Compound; System; Functional; Remark; Result
the gas-phase reaction Al(EtCp)(CH3)2 → Al(CH3)2 + EtCp; -; ωB97M-V//PBE0-D3(BJ) in PySCF; not checked against measurements; molar reaction enthalpy at 298 K 340.0 kJ/mol
gas-phase abstraction pathway from RhF6 + H to RhF5 + HF; -; CCSD(T)//ωB97X-D3(BJ); the same calculation in ωB97M-V missed its lab check on transition metals' reaction enthalpies; ΔH of reaction at 298 K -399.4 kJ/mol
gas-phase reaction SiH3(NiPr2) + H2O → SiH2(NiPr2)(OH) + H2; -; ωB97M(2)//PBE0-D3(BJ); -; enthalpy change of the reaction at 298 K -96.7 kJ/mol
gas-phase reaction TaHBr4 → TaBr3 + HBr; -; CCSD(T)//PBE0-D3(BJ); "not checked against measurements; a ground state's spin is unsure"; enthalpy change of the reaction at 298 K 245.6 kJ/mol
gas-phase reaction Al(MeCp)Cl2 → Al(MeCp)Cl + Cl; -; rev-vdW-DF2//PBE0-D3(BJ); not checked against measurements; molar reaction enthalpy at 298 K 452.4 kJ/mol
gas-phase reaction Al(CH3CH(CH2)CH3)F2 → AlF2 + CH3CH(CH2)CH3; -; RPBE//PBE0-D3(BJ); not checked against measurements; molar reaction enthalpy at 298 K 286.3 kJ/mol
gas-phase reaction Sc(OiPr)3 → Sc(OH)(OiPr)2 + propene; -; CCSD(T)//PBE0-D3(BJ); not checked against measurements; enthalpy change of the reaction at 298 K 64.3 kJ/mol
the gas-phase protolysis NbCl5 + N2H4 → Nb(NH2NH)Cl4 + HCl; -; CCSD(T)//ωB97X-D3(BJ); the same calculation in ωB97M-V missed its lab check on transition metals' reaction enthalpies; ΔH of reaction at 298 K -43.1 kJ/mol
the gas-phase reaction AlI3 + H2O → AlI2(OH) + HI; -; ωB97M(2)//PBE0-D3(BJ); not checked against measurements; enthalpy change of the reaction at 298 K 9.9 kJ/mol
gas-phase reaction Ru(EtCp)(dmpd) + Si(OH)(NH2)3 → Ru(OSi(NH2)3)(EtCp) + Hdmpd; "second reactant: a molecular model of a silanol on nitride; surface modeled: silicon nitride; Hdmpd: 2,4-dimethyl-1,3-pentadiene, dmpd: 2,4-dimethylpentadienyl"; ωB97M-V//ωB97X-D3(BJ); "not checked against measurements; the new group bends back onto the metal, which a surface may not allow"; "ΔH of reaction at 298 K 114.0 kJ/mol; ΔG_r at 1 bar and 100 °C 101.6 kJ/mol; ΔG_r at 1 bar and 200 °C 99.5 kJ/mol; ΔG_r at 1 bar and 300 °C 97.6 kJ/mol; ΔG_r at 1 bar and 400 °C 95.9 kJ/mol"
gas-phase reaction Cl2 → 2 Cl; -; ωB97M-V//PBE0-D3(BJ); not checked against measurements; molar reaction enthalpy at 298 K 244.9 kJ/mol
gas-phase reaction Al(CH3CH(CH2)CH3)2(MeCp) → AlH(CH3CH(CH2)CH3)(MeCp) + CH3C(CH2)CH3; -; rev-vdW-DF2//PBE0-D3(BJ); the same calculation in ωB97M-V missed its lab check; molar reaction enthalpy at 298 K 89.4 kJ/mol
the gas-phase reaction Hf(OiPr)4 + NH3 → Hf(NH2)(OiPr)3 + iPrOH; -; PBE0-D3(BJ); not checked against measurements; "enthalpy change of the reaction at 298 K 72.7 kJ/mol; ΔS of reaction at T = 298 K and p = 1 bar 32 J/(mol K)"
gas-phase reaction Si(CH3)2(N(CH3)2)2 + cyclo[OSiH2OSiH2] → Si(CH3)2(N(CH3)2)(OSiH2OSiH2N(CH3)2); "second reactant: a molecular model of a siloxane ring of two Si; surface modeled: silica"; r2SCAN-D4//ωB97X-D3(BJ); not checked against measurements; ΔH of reaction at 298 K -163.8 kJ/mol
gas-phase protolysis Pt(MeCp)(CH3)3 + H2O2 → Pt(MeCp)(CH3)2(OOH) + CH4; -; ωB97M-V//ωB97X-D3(BJ); this method missed its lab check on transition metals' reaction enthalpies; "ΔH of reaction at 298 K -4.0 kJ/mol; ΔG_r at 1 bar and 100 °C 9.3 kJ/mol; ΔG_r at 1 bar and 200 °C 12.6 kJ/mol; ΔG_r at 1 bar and 300 °C 15.7 kJ/mol; ΔG_r at 1 bar and 400 °C 18.9 kJ/mol"
gas-phase reaction NbBr3 → NbBr2 + Br; -; ωB97M(2)//PBE0-D3(BJ); not checked against measurements; molar reaction enthalpy at 298 K 353.0 kJ/mol